Simulation summary

* the reaction SiCl3N(C(CH3)(NCH3))(CH3)* → Me-amd* + SiCl3* on Si-terminated IrSi(011) (axes b < a < c), Me-amd: N,N'-dimethylacetamidinate: harmonic transition-state theory on RPBE//rev-vdW-DF2 (remark: a lower, chelated state may have been missed; only an estimate, as no saddle converged; the reactant is unbound in this method, so this means little) decadic logarithm of the forward rate coefficient in s⁻¹ at 200 °C 3.4, decadic logarithm of the forward rate coefficient in s⁻¹ at 300 °C 5.1, decadic logarithm of the forward rate coefficient in s⁻¹ at 400 °C 6.3